According to r2SCAN, the (010) surface of K3Gd3O5NH (space group Cm) has a surface energy of 1.09 J/m².
According to r2SCAN, the (100) surface of Sr3Sc2Si3O12 (space group Ia-3d) (remark: may be polar) has a surface energy of 1.62 J/m².
According to r2SCAN, a (110)-oriented surface of GdLu3O6 (space group #206) has a surface energy of 1.41 J/m².
According to r2SCAN, a (011)-oriented surface of MgCoGa2 (space group #62) (spin-unpolarized) has a surface energy of 1.24 J/m².
At the r2SCAN+rVV10 level, a (0001)-oriented surface of C8H (space group #164) shows a surface energy of 0.18 J/m².
According to r2SCAN, the (110) surface of WMo (space group Cmmm) has a surface energy of 3.44 J/m².
According to r2SCAN, a (001)-oriented surface of K3HgInS4 (space group #19) has a surface energy of 0.24 J/m².
At the r2SCAN+rVV10 level, a (11-20)-oriented surface of Sc3Nb2Bi3 (space group #193) shows a surface energy of 1.27 J/m².
At the r2SCAN+rVV10 level, a (312)-oriented surface of ordered Mg0.8Cd0.2Te (space group #82) shows a surface energy of 0.45 J/m².
At the r2SCAN+rVV10 level, a (2-1-11)-oriented surface of ordered In0.5Al1.5Te3 (space group #145) (remark: perhaps lowered by a distortion) shows a surface energy of 0.57 J/m².
At the r2SCAN level, a (110)-oriented surface of Ta3Co4Be7Si (space group #225) shows a surface energy of 2.79 J/m².
At the r2SCAN level, a (112)-oriented surface of YTaN2 (space group #62) shows a surface energy of 1.69 J/m².